Calculated properties

Q: What does HSE06 give for the Ga_As defect near the Al2O3/In0.5Ga0.5As(001) interface with cation termination (5.0 Å from interface 1 toward the In0.5Ga0.5As bulk, top cation-terminated (001) In0.5Ga0.5As/Al2O3 boundary, bonds to 2 Ga + 2 In) (remark: one site in one model; shallow levels aren't counted)?
A: The equilibrium trap charge state with the Fermi level at E_v of In0.5Ga0.5As is 0.00 e and the stable charge state at the CBM of In0.5Ga0.5As is -1 e.